| compound | space group | case | theory | remark | result |
|---|---|---|---|---|---|
| Ca₂PtB | No. 160 | - | rev-vdW-DF2 | doubtful: it includes the strain energy of another functional's geometry | formation enthalpy -0.43 eV/atom |
| AgInSeTe | R3m | - | r2SCAN+D3(BJ) | - | electronic density of states near the Fermi level (within about 0.2 eV) 0.051 states/eV per atom |
| Li5InO4 | C2/m | - | r²SCAN | - | ⟨d⟩ from the In site to its 4 NNs 2.083 Å |
| Fe₂CuAl₃ | No. 123 | +0.75% uniaxial strain along [110] | TM | - | magnetization M 0.02 μB/atom |
| Sb₂SnSe₅ | No. 1 | -2.4% biaxial strain in the (001) plane | r2SCAN+D3(BJ) | - | minimum optical phonon frequency ω_min at the Γ point (imaginary modes negative) 38.06 cm-1 |
| PbCd₃Se₃S | No. 8 | - | r²SCAN | - | ω_max(Γ) of the simulation cell 273.6 cm-1; energy of mixing ΔE_mix (reference states: PbCd₃Se₄ and PbCd₃S₄, both in space group I4̄2m) -1.806 meV atom⁻¹ |
| RbMgSb | No. 129 | - | PET-MAD-S 1.6 (machine-learned potential) | - | elastic modulus C44 11.21 GPa; ν_VRH 0.227; longitudinal sound velocity vl (polycrystalline) 3.337 km/s; polycrystalline shear wave velocity 1.982 km/s; Debye temperature derived from elastic moduli 202.1 K |
| Ag₂In₃ | No. 164 | - | r²SCAN | - | electronic density of states near the Fermi level (within about 0.2 eV) 0.377 states/eV per atom |
| TaNbRh2Pt2Zn2 | C222 | - | r²SCAN | without LO-TO splitting | maximum zone-center phonon frequency (no LO-TO splitting) 244 cm-1 |
| AuPS₂ | No. 6 | - | HSE06+D3 | without LO-TO splitting | maximum zone-center phonon frequency (no LO-TO splitting) 610 cm-1 |
| ordered Mg₀.₅Zn₀.₅O | No. 65 | - | HSE06+BSE | - | BSE refractive index at 589 nm 1.915 |
| Sc2AgF8 | C2/m | - | GGA-PBEsol | - | Debye temperature derived from elastic moduli 394.6 K |